Task: estimate the DD-r2SCAN result for a Zn dopant on an Al site adjacent to an Al vacancy defect (Zn_Al–v_Al) in sapphire (Al2O3) (lowest-energy configuration for each charge state) (remark: not checked against measurements).
Answer: relaxation volume for q = -2, EF at the VBM 9.9 Å³ and V_rel (q = -2, EF = CBM) -6.2 Å³